Formula; Symmetry; System; Functional; Remark; Isotropic hyperfine coupling constant of ⁶⁷Zn [MHz]; ⁶⁷Zn anisotropic hyperfine constant b (A∥ = a + 2b) [MHz]
wurtzite ZnO; P63mc, hexagonal; N(O)–S(O) center, charge +2, spin 1/2, about C1 symmetry, nucleus: Zn with 3 O at 1.95 to 1.97 Å and 1 N at 2.05 Å, 2.05 Å from the atom with the most spin; PBEsol on HSE06 geometries; the isotropic part lacks core polarization; -8.82; 1.37